Task: estimate the hybrid DFT (HSE06) result for Al on Y's site in cubic Y2O3 in Ia-3 (charge -1, spin 1/2, on the Y site with 6 O at a mean 2.28 Å, about C1 symmetry, nucleus: O with 4 Y at 2.21 to 2.37 Å, 2.37 Å from the atom with the most spin).
Answer: isotropic ¹⁷O HFCC -16.0 MHz, ¹⁷O dipolar hyperfine coupling T (A∥ = a_iso + 2T) -2.77 MHz, ¹⁷O quadrupolar coupling constant CQ -0.83 MHz, η_EFG 0.12, spin density integrated over the atom's Voronoi cell 0.056 electrons and s-projected spin magnetization within the atom's PAW sphere 0.002 electrons

Q: What does r2SCAN on HSE06 geometries give for Ag on Hf's site in monoclinic HfO2 in P21/c (charge +2, spin 1/2, about C1 symmetry, nucleus: O with 3 Hf at 2.15 to 2.21 Å, with the most spin) (remark: in a test radical the isotropic part was over 25% off the all-electron value)?
A: The isotropic ¹⁷O HFCC is -86.1 MHz and the ¹⁷O dipolar hyperfine coupling T (A∥ = a_iso + 2T) is -106 MHz.

Task: estimate the hybrid DFT (HSE06) result for In_Ga-Mg_Ga in β-gallia (charge 0, spin 1/2, on the Ga site with 6 O at a mean 2.00 Å and the Ga site with 6 O at a mean 2.00 Å, about C1 symmetry, nucleus: O with 3 Ga at 1.85 to 1.93 Å, 2.75 Å from the atom with the most spin).
Answer: isotropic ¹⁷O HFCC -5.37 MHz, ¹⁷O dipolar hyperfine coupling T (A∥ = a_iso + 2T) -6.01 MHz, ¹⁷O quadrupolar coupling constant CQ 6.58 MHz, η_EFG 0.13, spin density integrated over the atom's Voronoi cell 0.031 electrons and s-projected spin magnetization within the atom's PAW sphere 0.001 electrons

Task: estimate the PBEsol on HSE06 geometries result for Zn_Al-Hᵢ in alpha-aluminium oxide (charge -1, spin 1/2, about C3 symmetry, nucleus: O with 4 Al at 1.88 to 1.99 Å and 1 H at 2.04 Å, 2.04 Å from the atom with the most spin, mean of 3 alike) (remark: this charge is never the stable one).
Answer: isotropic ¹⁷O HFCC -36.1 MHz, ¹⁷O dipolar hyperfine coupling T (A∥ = a_iso + 2T) -9.09 MHz, ¹⁷O quadrupolar coupling constant CQ 2.08 MHz and spin density integrated over the atom's Voronoi cell 0.053 electrons

Task: estimate the PBEsol on HSE06 geometries result for Al_Ti-F_O in anatase (titanium(IV) oxide) (charge +1, spin 1/2, about C1 symmetry, nucleus: O with 1 Al at 1.94 Å and 2 Ti at 2.07 to 2.28 Å, with the most spin) (remark: a lower, rearranged state exists).
Answer: isotropic ¹⁷O HFCC -26.8 MHz, ¹⁷O dipolar hyperfine coupling T (A∥ = a_iso + 2T) -99.5 MHz, ¹⁷O quadrupolar coupling constant CQ -10.4 MHz and spin density integrated over the atom's Voronoi cell 0.686 electrons

Q: What does PBEsol on HSE06 geometries give for Ti_Mg-Vac_Mg in periclase (magnesium monoxide) (charge -2, spin 1, about C2v symmetry, nucleus: O with 5 Mg at 2.02 to 2.11 Å and 1 Ti at 2.20 Å, 2.2 Å from the atom with the most spin, mean of 2 alike)?
A: The isotropic ¹⁷O HFCC is 1.03 MHz, the ¹⁷O dipolar hyperfine coupling T (A∥ = a_iso + 2T) is 1.85 MHz, the ¹⁷O quadrupolar coupling constant CQ is -0.48 MHz and the spin density integrated over the atom's Voronoi cell is 0.061 electrons.

Task: estimate the hybrid DFT (HSE06) result for a Pb_Si center in alpha-quartz silicon(IV) oxide in No. 154 (charge -1, spin 1/2, about C1 symmetry, nucleus: O with 2 Si at 1.62 Å, 3.28 Å from the atom with the most spin).
Answer: isotropic ¹⁷O HFCC -9.02 MHz, ¹⁷O dipolar hyperfine coupling T (A∥ = a_iso + 2T) -1.02 MHz, ¹⁷O quadrupolar coupling constant CQ -5.47 MHz, η_EFG 0.26, spin density integrated over the atom's Voronoi cell 0.015 electrons and s-projected spin magnetization within the atom's PAW sphere 0.001 electrons

Q: What does r2SCAN on HSE06 geometries give for Y_Hf-Vac_O in hafnon (hafnium(IV) silicate) (charge 0, spin 1/2, about Cs symmetry, nucleus: O with 1 Si at 1.63 Å and 2 Hf at 2.11 to 2.31 Å, 3.29 Å from the atom with the most spin, mean of 2 alike) (remark: this charge is never the stable one; in a test radical the isotropic part was over 25% off the all-electron value)?
A: The isotropic ¹⁷O HFCC is -4.76 MHz and the ¹⁷O dipolar hyperfine coupling T (A∥ = a_iso + 2T) is -1.94 MHz.

Task: estimate the DD-PBE0 on HSE06 geometries result for Al_Zr-Y_Hf in hafnium zirconate in No. 7 (polar orthorhombic phase, Hf and Zr in alternate (001) planes, charge -1, spin 1/2, about C1 symmetry, nucleus: O with 2 Zr at 2.02 to 2.26 Å and 1 Hf at 2.14 Å, 2.59 Å from the atom with the most spin) (remark: this charge is never the stable one).
Answer: isotropic ¹⁷O HFCC -13.7 MHz, ¹⁷O dipolar hyperfine coupling T (A∥ = a_iso + 2T) -13.5 MHz, ¹⁷O quadrupolar coupling constant CQ 1.69 MHz and spin density integrated over the atom's Voronoi cell 0.077 electrons

Task: estimate the r2SCAN on HSE06 geometries result for a W_Zr center in baddeleyite (zirconium oxide) (charge -1, spin 3/2, about C1 symmetry, nucleus: O with 3 Zr at 2.09 to 2.16 Å, 2.76 Å from the atom with the most spin) (remark: in a test radical the isotropic part was over 25% off the all-electron value).
Answer: isotropic ¹⁷O HFCC -14.3 MHz and ¹⁷O dipolar hyperfine coupling T (A∥ = a_iso + 2T) -1.64 MHz

Q: What does PBEsol on HSE06 geometries give for a Ga_Ge center in argutite (germanium oxide) (charge 0, spin 1/2, about Cs symmetry, nucleus: O with 2 Ge at 1.84 to 1.86 Å and 1 Ga at 1.95 Å, 2.75 Å from the atom with the most spin, mean of 2 alike)?
A: The isotropic ¹⁷O HFCC is -1.24 MHz, the ¹⁷O dipolar hyperfine coupling T (A∥ = a_iso + 2T) is -4.95 MHz, the ¹⁷O quadrupolar coupling constant CQ is 6.73 MHz and the spin density integrated over the atom's Voronoi cell is 0.029 electrons.

Q: What does DD-PBE0 on HSE06 geometries give for Mg_Ti-Hᵢ in antiferrodistortive strontium titanium oxide (charge 0, spin 1/2, about C1 symmetry, nucleus: O with 1 Ti at 2.02 Å, 1 Mg at 2.05 Å and 3 Sr at 2.77 to 2.81 Å, with the most spin) (remark: this charge is never the stable one; some of the distortion may be the host's own)?
A: The isotropic ¹⁷O HFCC is -31.9 MHz, the ¹⁷O dipolar hyperfine coupling T (A∥ = a_iso + 2T) is -103 MHz, the ¹⁷O quadrupolar coupling constant CQ is -12.5 MHz and the spin density integrated over the atom's Voronoi cell is 0.688 electrons.